First-principles data

crystal & case & functional & remark & intensity-weighted centroid of the harmonic frequencies [cm^-1] \\
\hline
alpha-quartz SiO$_{2}$(10$\bar{1}$0) carrying 7.6 vicinal silanols per square nanometre & band of the bend of OH bonded to Si (6 modes per cell) at the reacting site before the step O-H* + HfCl4 → O-HfCl3* + HCl, supercell cross-section 1.3 nm² & DFT-PBEsol & such values missed their lab check in r2SCAN+rVV10 & 1047 \\